Q: What does r2SCAN-D4//ωB97X-D3(BJ) give for the gas-phase dissociative electron attachment e⁻ + ZnCl(Me-amd) → Zn(Me-amd)⁻ (rearranged) + Cl (Me-amd: N,N'-dimethylacetamidinato) (remark: not checked against measurements)?
A: The thermochemical threshold energy at 0 K is 3.35 eV.

Task: estimate the PBE0-D3(BJ)//ωB97X-D3(BJ) result for the gas-phase dissociative electron attachment e⁻ + Ta(NtBu)Cl → Ta(NtBu) + Cl⁻ (remark: not checked against measurements).
Answer: thermochemical threshold energy at 0 K 1.09 eV

Task: estimate the rev-vdW-DF2//r2SCAN+rVV10 result for the etch step *NH2 + *NH → *N + NH3(g) (NH3 forming from NH2 and a neighbouring NH; once the site has reacted with 3 HF) on clean GaN(101̄0) (0.99 nm² cell) (remark: not checked against measurements; a better way to the gas may need less; the initial surface may have a lower form).
Answer: overall barrier (largest rise from any state to a later one, desorption included) 4.04 eV

Task: estimate the r2SCAN with half a core hole result for an O atom (of a hydroxyl; neighbours Zn at 2.07 Å (which has 5 O), Zn at 2.09 Å (5 O), In at 2.26 Å (7 O); H at 0.988 Å; 0.99 Å from the defect) at interstitial H (charge +1; as a hydroxyl; nearest metals Zn at 2.2 Å, Zn at 2.4 Å, Zn at 2.7 Å, In at 2.7 Å and In at 2.9 Å) in amorphous InGaZnO4 (1 eV broadening, energy scale calibrated to ZnO's measured peak) (remark: not checked against measurements; a learned potential made the glass).
Answer: peak cross-section of the O K-edge absorption (the only peak) 1.47 Mb

Q: What does harmonic transition-state theory on RPBE//rev-vdW-DF2 give for SiHI₂* decomposition to SiI₂* + H* on the Si termination of C49-TiSi₂(021) in the a < c < b cell setting (remark: the surface itself rearranges; a lower path, on which other bonds change too, may exist)?
A: The log10 of the forward rate constant in s⁻¹ (200 °C) is 12.6, the log10 of the forward rate constant in s⁻¹ (300 °C) is 12.6 and the log10 of the forward rate constant in s⁻¹ (400 °C) is 12.7.

Task: estimate the rev-vdW-DF2 result for the reaction Al(N(CH3)2)3Br* → Al(N(CH3)2)2Br* + N(CH3)2* on Al/Sc-terminated Al3Sc(111) (remark: this method puts whole depositions too far uphill).
Answer: reaction energy (each species adsorbed separately) -0.06 eV

Task: estimate the r2SCAN molecular dynamics result for one impact of a neutral 25 eV Ar atom on single layer of MoS₂ (incident along the normal, aimed at a point 0.1 Å from the middle of the widest gap between the top atoms, on a line that passes 1.73 Å from S at the top and 1.87 Å from S at the top, slab at 0 K) (remark: not checked against measurements; one trajectory, not a mean).
Answer: number of the slab's bonds left broken 0.00

Q: What does rev-vdW-DF2 give for Al(N(CH₃)₂)(Me-amd)* → Al(N(CH₃)₂)* + Me-amd* on the Al/Ni-terminated NiAl(110) surface (Me-amd: N,N'-dimethylacetamidinate) (remark: the saddle has no imaginary mode on a rigid slab; DFT didn't follow the whole path)?
A: The Al-N distance in the transition state (breaking bond) is 3.24 Å, the net Bader charge on the adsorbate in the transition state is -0.09 e and the zero-point correction to the forward barrier is -0.01 eV.

Task: estimate the ωB97M-V//ωB97X-D3(BJ) result for the gas-phase dissociation B(SMe)3⁺ → B(SMe)2⁺ + SMe (remark: not checked against measurements).
Answer: dissociation energy at 0 K 1.86 eV

Task: estimate the r2SCAN+rVV10 result for a free-standing (100) slab of antipolar orthorhombic (Pbca) ZrO₂ with 6 cation layers (indexed on a 10.1 × 5.3 × 5.1 Å cell, with 1 × (O replaced by NH) on each face per 27 Å² cell) (remark: not checked against measurements; sensitive to the arrangement of H; the k-mesh can miss a band edge).
Answer: ionisation energy (mean of both faces) 5.72 eV, electron affinity (mean of both faces) 2.82 eV and calculated band gap (counting any surface states) 2.90 eV

Task: estimate the r2SCAN ΔSCF on r2SCAN+rVV10 geometries result for an N atom (bonded to 2 H and N) of gaseous 1,1-dimethylhydrazine (Me2NNH2) (isolated molecule).
Answer: core-level N 1s binding energy (from the vacuum level, calibrated to one measured line) 405.51 eV, core-level N 1s binding-energy shift (relative to N bonded to 3 H in gaseous NH3) -0.01 eV, initial-state part of the N 1s shift (relative to N bonded to 3 H in gaseous NH3) 0.79 eV and final-state (screening) part of the N 1s shift (relative to N bonded to 3 H in gaseous NH3) -0.80 eV

Task: estimate the transition-state theory on r2SCAN+rVV10 with PBEsol's prefactor result for an isolated Cu adatom at an Mn-alloyed close-packed step edge on Cu(100) (Mn in alternate edge sites) (remark: this method missed its lab check on barriers; the added element's arrangement is assumed).
Answer: rate per path of descending the step by a hop (25 °C) 0.049 s⁻¹, rate per path of descending the step by a hop (100 °C) 31 s⁻¹, rate per path of descending the step by a hop (250 °C) 48000 s⁻¹ and rate per path of descending the step by a hop (400 °C) 2.8e+06 s⁻¹

Task: estimate the B2GP-PLYP-D3(BJ)//ωB97X-D3(BJ) result for the gas-phase ion-pair formation e⁻ + GeCl2(thf) → GeCl(thf)⁺ + Cl⁻ + e⁻ (thf: tetrahydrofuran) (remark: not checked against measurements).
Answer: thermochemical threshold energy at 0 K 6.46 eV

Task: estimate the r2SCAN-D4/SMD//B3LYP-D4 result for neutral In–P bond hydrolysis in In(OH)₂(H₂O)–PH₂ (InP cluster model) in water (3 further explicit waters, in pure water, hydrolysis) (remark: this method missed its lab check; includes the metal's uptake of water; the metal may hold too few waters).
Answer: Gibbs energy of the reactant complex relative to the separated reactants (25 °C) -11.3 kJ/mol, Gibbs energy of the first transition state relative to the separated reactants (H transfer, 25 °C) 62.0 kJ/mol, Gibbs energy of the intermediate relative to the separated reactants (with the bond whole and no new group other than water on the metal, 25 °C) 20.9 kJ/mol and Gibbs energy of the product complex relative to the separated reactants (25 °C) 25.6 kJ/mol

Task: estimate the r2SCAN+rVV10 result for the reaction Ru(tmm)(CO)3 → C7H5O3Ru* + H* (by C-H scission; Ru(tmm)(CO)3 = tricarbonyl(trimethylenemethane)ruthenium) at a full inhibitor layer of acetic acid (bound by AcOH + OH* → C2H3O2* + H2O; 5.7 per nm²) on (0001) surface of wurtzite CoO bearing 5.7 bridging OH groups per square nanometre, representing cobalt native oxide (1.40 nm² cell) (remark: not checked against measurements; from a constrained structure, not a true saddle).
Answer: transition-state energy (relative to the separated reactants) 2.57 eV, activation barrier (from the adsorbed state) 2.99 eV and shift of the transition-state energy by the inhibitor (inhibited less uninhibited surface, each at its best site) 2.34 eV

Task: estimate the PBEsol (partly with r2SCAN force constants) result for c-AsB.
Answer: highest phonon frequency 21.8 THz, direction-averaged slow transverse sound speed 4.62 km/s, direction-averaged fast transverse sound speed 5.11 km/s and direction-averaged longitudinal sound speed 7.77 km/s

Q: What does scalar-relativistic LDA give for an isolated neutral Co–Se atom pair (lowest electronic state found, classical scattering by the repulsive part of the potential, by centre-of-mass energy) (remark: not checked against measurements)?
A: The momentum-transfer cross section (at 100 eV) is 3.55 Å², the momentum-transfer cross section (at 300 eV) is 2.29 Å², the momentum-transfer cross section (at 1000 eV) is 1.25 Å² and the momentum-transfer cross section (at 3000 eV) is 0.631 Å².

Q: What does RPBE on rev-vdW-DF2 geometries give for single Rh atom on unsupported 1H-phase TaS₂ monolayer with one Ta atom removed (remark: not checked against measurements; a trap on the path costs more to leave; leaving the opening costs more)?
A: The barrier to pass through the sheet from where it lands is 0.06 eV.

Task: estimate the B2GP-PLYP-D3(BJ)//ωB97X-D3(BJ) result for the gas-phase ion-pair formation e⁻ + AsH(OMe) → As(OMe)⁺ + H⁻ + e⁻ (remark: not checked against measurements).
Answer: thermochemical threshold energy at 0 K 10.17 eV

Task: estimate the rev-vdW-DF2 result for CH3CH2CH adsorbed on Rh(111) (remark: some starts fell apart, so it may be short-lived).
Answer: shortest bond from adsorbate C to surface Rh 2.01 Å, shortest bond from adsorbate H to surface Rh 1.72 Å, longest C-H bond length within the adsorbate 1.25 Å and longest C-C bond length within the adsorbate 1.53 Å

Task: estimate the HSE06+rVV10 on r2SCAN+rVV10 geometries result for one Co atom on a free-standing trigonal-prismatic (1H) WSe₂ monolayer lacking one Se atom in the upper face and the Se atom directly beneath it (remark: the same calculation in r2SCAN+rVV10 missed its lab check).
Answer: binding energy (at its deepest site, against the free atom, positive if bound) 2.77 eV, energy relative to the free atom (at the transition state for passing through) -0.71 eV, energy relative to an adatom on the pristine sheet (at its deepest site) -1.98 eV and energy relative to an adatom on the pristine sheet (at the transition state for passing through) 0.08 eV

Task: estimate the rev-vdW-DF2 with HSE06 band edges result for the Li_C defect in cubic diamond (C) (with the pure elements as reservoirs) (remark: not checked against measurements).
Answer: formation energy with Fermi level in mid gap 7.88 eV and most stable charge with Fermi level in mid gap -1 e

Task: estimate the LAK + defect scattering theory result for the Bᵢ defect in SiTi [Pnma, No. 62] (remark: not checked against measurements; only the initial slope, as a whole at.% may add far less).
Answer: residual resistivity in the dilute limit (averaged over directions) 29.5 μΩ cm per at.%

Q: What does r2SCAN-D4/SMD//B3LYP-D4 give for Si-F cleavage by H2O(l) in Si(OH)₃-F (3 further explicit waters, in pure water, associative path) (remark: this method missed its lab check; the change with temperature is unreliable)?
A: The log10 of the Eyring rate per bond in s⁻¹ (80 °C, in pure water) is 1.5 and the log10 of the Eyring rate per bond in s⁻¹ (160 °C, in pure water) is 1.9.